compound; symmetry; theory; heat of formation [eV/atom]
Al4Ge5Pt; Cmmm, #65; DFT (r2SCAN); -0.26
orthorhombic terbium chromite; -; DFT (r2SCAN); -3.24
Cl9Mn2NSr4; P-42_1m, #113; r2SCAN+U+rVV10; -2.31
C2PtS2Sr5; Pmmm, #47; DFT (r2SCAN); -0.98
BCo7H9Sm5; P4/nmm, #129; DFT (r2SCAN); -0.49
AlFeO6Sc2; P-6m2, #187; hybrid DFT (HSE06); -3.07
GeOSn; P6_3mc, #186; r2SCAN+rVV10; -0.56
NiO5Zr2; P2_1/c, #14; r2SCAN+U; -3.10